Calculated properties

formula	space group	system	theory	remark	result
tetragonal Ni₄Pt₄Cu	I4/mmm, no. 139	-	AM05	-	net magnetic moment μ 0.43 μ_B/atom
cubic La₆In₂N	Fm-3m, no. 225	-	r²SCAN+SOC	-	atomic volume 30.4 A^3/atom
hexagonal Ga₂S₃	P6₁, no. 169	Na_Ga center (site 2 of 2), 1 in 12	HSE06 hybrid DFT	-	cell parameter a 6.563 angstrom; unit cell dimension c 18.23 angstrom; average distance from the dopant site to its 4 nearest neighbors 2.739 angstrom; volume change per atom 2.361 %
cubic YScPt₂	Fm-3m, no. 225	(110)-oriented surface, 4.8 Å film	HSEsol	doubtful	average DOS within approximately ±0.2 eV of the Fermi level 0.565 states/eV per atom
hexagonal Mg₂Al₃B₁₀	P6/mmm, no. 191	-	HSE06 hybrid DFT	-	elastic constant C33 433.2 GPa; elastic constant C44 38.85 GPa; polycrystalline Poisson's ratio ν (Hill average) 0.225
C11b Ti₂Pd	-	(101)-oriented surface, 11.8 Å film	HSE06 hybrid DFT	-	calculated band gap E_g 0.00 eV
tetragonal ordered Cs₀.₅Rb₀.₅LiSe	P4mm, no. 99	neutral V_Se center (site 2 of 2), 48-atom cell	DD-RSH-CAM+SOC	-	calculated maximum bandgap in the neighbourhood of the Fermi energy 2.251 eV; calculated highest occupied to lowest unoccupied eigenvalue gap 1.835 eV
tetragonal Ca₅Mg₄Y	P4/mmm, no. 123	(101)-oriented surface, 11.4 Å film	HSE12s	-	average DOS within approximately ±0.2 eV of the Fermi level 0.933 states/eV per atom
tetragonal LiIn₂BiS₂	I-4m2, no. 119	-	PET-OMAD-S (machine-learned potential)	-	atomic volume 26.8 A^3/atom
La4GaSn3	Pmm2	Zn substituting for Ga, 1 in 4	DFT-LDA	-	average DOS within approximately ±0.4 eV of the Fermi level 0.855 states/eV per atom
hexagonal LaAlGe	P6₃/mmc, no. 194	neutral V_La center (site 2 of 2), 48-atom cell	r2SCAN meta-GGA	-	average nearest-neighbor outward relaxation at the defect site -0.132 angstrom; maximum atomic displacement in the host lattice 0.402 angstrom
orthorhombic Fe₅NiB₆	Amm2, no. 38	neutral V_Fe center (site 2 of 3), 36-atom cell, from the pure elements	DFT (PBEsol)	-	ΔE_f 1.96 eV
Sc3InO6	R-3	Pb substituting for Sc (site 1 of 2), 1 in 12	r2SCAN meta-GGA	-	cell parameter a 5.478 angstrom; unit cell dimension c 15.18 angstrom; average distance from the dopant site to its 6 nearest neighbors 2.307 angstrom; volume change per atom 2.732 %
trigonal Zr₅Sb₃S	P-31m, no. 162	neutral V_Zr center (17-fold site), 54-atom cell	r2SCAN meta-GGA	-	average DOS within approximately ±0.4 eV of the Fermi level 0.534 states/eV per atom
tetragonal Sc₅CoGa₄	P4/mmm, no. 123	(110)-oriented surface, 6.8 Å film	DFT (PBEsol)	-	workfunction 3.95 eV
SrZnGa2Sn	Imm2	-	DFT (PBEsol)	-	atomic volume 22.2 A^3/atom